Calculated properties

TASK predicts that Sr3Sc2O5S in P4/mmm (+1.5% biaxial strain in the (001) plane) has a computed VBM–CBM gap of 4.66 eV.
PET-MAD-S 1.6 (machine-learned potential) gives MgCd2Pd3Zn2 in Immm an average volume per atom of 16.1 Å³/atom.
GGA-PBEsol gives barium tetrafluorostannate (BaSnF4) in Amm2 a bulk elastic modulus of 43 GPa.
r²SCAN gives LaIn2Al2 in I4/mmm a computed VBM–CBM gap of 0.00 eV.